Calculated properties

bare In0.5Ga0.5As(110) surface, surface Ga atom (bonded to 3 As, and to N of the adsorbate; 0.6 Å below the adsorbate-free surface's top heavy atom) beside intact adsorbed aniline, adsorbed at an areal density of 0.69/nm² | r²SCAN+rVV10 (remark: the alloy is an ordered stand-in) | d_min(Ga–As) 2.46 Å | longest Ga–As bond length 2.47 Å | interatomic distance of the Ga-N bond (substrate to adsorbate) 2.21 Å